DFT results

crystal & space group & functional & result \\
\hline
cubic FeCu7 & Fm-3m, cubic & PBEsol+DMFT & maximum long-time d-shell magnetic moment in the paramagnetic phase 2.364 Bohr magnetons; largest equal-time local magnetic moment of any d shell 2.570 Bohr magnetons \\
Ga5PAs4 & R-3m & PBEsol & ΔEf -0.05 eV atom⁻¹ \\